Simulation summary

| Formula | Space group | Case | Method | Remark | Result | measured |
|---|---|---|---|---|---|---|
| Na3PtAg2Sn3 | Pnma | - | r²SCAN | - | atomic volume 23.0 Å3/atom | - |
| trigonal AlLaTeO₆ | P3̄1c | - | HSE06 | - | calculated min. direct gap 5.81 eV | - |
| tetragonal Cd₄Hg₂Au₂Pd₃ | I4/mmm | - | r²SCAN | - | formation energy per atom -0.27 eV per atom | - |
| monoclinic SnCa₈Ba₇O₁₆ | Pm | - | r2SCAN0 | - | magnetization M 0.00 μB/atom | - |
| β-molybdenum diboride | - | (101̄4)-oriented surface | RPBE | - | DFT-RPBE adsorption energy E_ads of H -0.72 eV; ΔE_OH* (RPBE) -1.11 eV; RPBE adsorption energy difference ΔE_H − ΔE_OH 0.39 eV | - |
| orthorhombic Fe₇B₂ | Cmmm | - | r²SCAN | - | ρ_calc 7.50 g/cc; cohesive energy Ec 5.15 eV per atom; DOS at the Fermi level 0.43 per eV per atom | - |
| orthorhombic Y₂C₂Te | Cmcm | - | r2SCAN+rVV10 | - | shear elastic modulus 45 GPa; E-modulus 115 GPa | - |
| trigonal K₃Cs₄Ge₁₃ | P3m1 | (101̄1)-oriented surface | r²SCAN | - | surface energy σ 0.07 J/m^2 | - |
| magnesium aluminate spinel | - | - | r²SCAN | - | hole self-trapping energy 0.67 eV; position of the hole polaron level relative to the valence band edge 2.09 eV | - |
| orthorhombic Ta₂ZrC₂ | Immm | - | r²SCAN | - | shear elastic modulus 143 GPa; E-modulus 352 GPa | - |
| tetragonal KBiO₅S | I4̄ | - | HSE06 | - | calculated min. direct gap 3.59 eV; calculated band gap with SOC 3.34 eV | - |
| K3Si2C12 | P-3m1 | - | r²SCAN | - | magnetization M 0.00 μB/atom | - |
| chalcopyrite copper aluminum diselenide | - | - | r2SCAN+rVV10 | - | shear elastic modulus 31 GPa; E-modulus 82 GPa | - |
| orthorhombic RhRe | Pmma | - | r²SCAN | - | mean E_vac for a set of vacancies 2.78 eV | - |
| monoclinic Mo₅TaN₉ | Cm | (113)-oriented surface | r²SCAN | - | surface energy σ 2.02 J/m^2 | - |
| monoclinic InPd | C2/m | - | r²SCAN | - | K0 118 GPa | - |
| monoclinic (H₃O)Ti₂O₃(HF)F₃·2H₂O | P2₁ | - | r2SCAN+rVV10 | - | ρ_calc 2.49 g/cc; E_hull (compound itself excluded from the hull) 63 meV atom⁻¹; cohesive energy Ec 4.46 eV per atom | - |
| monoclinic SnBF₅ | P2₁ | - | r2SCAN+rVV10 | - | formation energy per atom -2.84 eV per atom | - |
| trigonal CdYAsSe | P3̄ | - | r2SCAN+rVV10 | - | magnetization M 0.00 μB/atom | - |
| rhombohedral W₆CaO₁₂ | R3̄ | - | r²SCAN | - | ρ_calc 9.30 g/cc; cohesive energy Ec 6.57 eV per atom | - |
| hexagonal Lu₂N | P6̄m2 | - | r²SCAN | - | atomic volume 18.4 Å3/atom | - |
| tetragonal CoLiP | P4/nmm | - | r²SCAN | the magnetic order is undecided | magnetization M 0.15 μB/atom | - |
| monoclinic Al₄MnNiO₉ | Cc | - | r2SCAN+U | - | K0 241 GPa | - |
| La2O2Te | I4/mmm | - | r2SCAN, with faces that a learned potential relaxed and DFT didn't | - | formation energy of a 5 nm nanoparticle from MLIP-relaxed slabs (no DFT relaxation) -3.134 eV per atom | - |
| monoclinic MgLaSrSbO₆ | P2₁ | (111)-oriented surface | r²SCAN | - | surface energy σ 1.41 J/m^2 | - |
| rhombohedral InNaS₂ | R3̄m | - | HSE06+D3 | - | calculated E_gap 2.88 eV | band gap = 2.3 eV |
| monoclinic AlCu₃LiSbO₆ | C2 | - | r²SCAN | - | calculated E_gap 1.40 eV | - |
| Ca8Cd2As2S7 | R-3m | - | r2SCAN+rVV10 | - | formation energy per atom -1.99 eV per atom | - |
| orthorhombic Ni₇GeN | Pmma | - | r²SCAN | - | atomic volume 10.7 Å3/atom | - |
| triclinic Zr₃₃Pd₈N₃₀ | P1̄ | - | r²SCAN | - | magnetization M 0.00 μB/atom | - |
| monoclinic ZnCd₃Mg₂O₆ | C2/m | - | r²SCAN | - | calculated E_gap 1.35 eV | - |
| tetragonal BeHgTe₂ | I4̄2d | - | r2SCAN+rVV10 | - | surface tellurium vacancy formation energy 1.25 eV | - |